Simulation summary

## rhombohedral Zn2CrV3O8 in No. 148
r2SCAN+U results
average phonon frequency of the Zn atoms: 189 1/cm
average phonon frequency of the Cr atoms: 311 1/cm
average phonon frequency of the V atoms: 294 1/cm
average phonon frequency of the O atoms: 474 1/cm

## tetragonal CaCu2GeS4 in No. 121
hybrid DFT (HSE06) results
high-frequency dielectric constant: 5.83
optical index n: 2.42
n_max − n_min: 0.037
reflectivity below the band gap: 0.172
electronic polarisability: 24.0 Å³ per formula unit

## triclinic La2B4O9 in No. 2
DFT (r2SCAN) results
RMS atomic displacement (O, a axis, 298 K): 0.071 Å
root-mean-square displacement of oxygen atoms along b at 298 K: 0.074 Å
root-mean-square displacement of oxygen along the c axis at 298 K: 0.073 Å

## monoclinic In2Se2S in No. 12
r2SCAN+rVV10 and r2SCAN results
frequency of the most intense Raman mode: 82 1/cm
strongest Raman peak area as % of total spectral area: 29
scattering efficiency per unit path length and solid angle of the strongest Raman peak: 3200 ×10⁻⁹ per cm per sr
sum of the scattering efficiencies of all Raman lines: 11000 ×10⁻⁹ per cm per sr
average electronic dielectric constant: 6.89

## tetragonal Cd3ZnTe4 in No. 121, negative charge carriers (e⁻)
HSE06+SOC results
(S²σ/τ)_max at T = 300 K: 1.3 ×10¹⁰ W/(m K² s)
(S²σ/τ)_max at T = 600 K: 3.4 ×10¹⁰ W/(m K² s)
(S²σ/τ)_max at T = 900 K: 6.2 ×10¹⁰ W/(m K² s)

## rhombohedral SrZr(BO3)2 in No. 148
DFT (r2SCAN) results
hull distance: 0.0 meV atom⁻¹
atomization energy per atom: 6.86 eV per atom
volumetric mass density: 4.02 g/cm³

## CsAl(NH2)4 in P4/n
r2SCAN+rVV10 and r2SCAN results
centre of the most intense infrared absorption band: 3554 1/cm
IR intensity of the most intense mode: 545 km/mol
infrared intensity sum: 4070 km/mol
highest infrared-active longitudinal optical mode frequency: 3559 1/cm

## minrecordite (CaZn(CO3)2), negative charge carriers (e⁻)
r2SCAN+SOC results
(S²σ/τ)_max at T = 300 K: 4.8 ×10¹⁰ W/(m K² s)
(S²σ/τ)_max at T = 600 K: 13 ×10¹⁰ W/(m K² s)
(S²σ/τ)_max at T = 900 K: 22 ×10¹⁰ W/(m K² s)

## rhombohedral VMoF6 in No. 148, calculated at 600 K
r2SCAN+U results
median phonon MFP for thermal transport: 12 nm
median heat-carrier speed: 3.5 km s⁻¹
median lifetime of the phonons responsible for heat conduction: 3.4 ps

## monoclinic AgScV2O7 in No. 5
DFT (r2SCAN) results
averaged Ag self-IFC: 53 N/m
averaged Sc self-IFC: 212 N/m
averaged V self-IFC: 756 N/m
averaged O self-IFC: 236 N/m

## cinnabar-type mercury selenide in No. 154
r2SCAN and r2SCAN+rVV10 results
highest infrared-active longitudinal optical mode frequency: 231 1/cm
measured: HgSe (F-43m): zone-centre LO phonon 180 cm⁻¹

## tetragonal CdZnS2 in No. 115
DFT (r2SCAN) results
remark: signs depend on the cell's orientation
linear electro-optic coefficient r51: 2.69 pm/V
linear electro-optic coefficient r13: 2.33 pm/V